Calculated properties

compound, space group, system, theory, remark, largest spin moment on one atom [μB]
Ni2SbPS6, P31m, -, rev-vdW-DF2, "doubtful: the moment doesn't fit the electron count, so bands are partly filled on this k-mesh", 0.482
MnCoSr2O5, No. 123, -, LDA+U, -, 3.566
orthorhombic VCrO4(110) surface, -, 9.2-Å-thick slab, DFT (PBE), -, 2.356
CrTaO4, I-4m2, -, DFT (r2SCAN), -, 2.875
M'-type TaYO4, -, "neutral Ta vacancy, simulation box of 24 atoms", DFT (PBE), doubtful, 0.639
rock salt KCl, No. 225, "neutral Cl vacancy, simulation box of 32 atoms", DFT (PBE), -, 0.010
LaFe4Sb12, Im-3, -, DFT (PBE), -, 0.323
CdMnBr4, -, sheet, WC, -, 4.354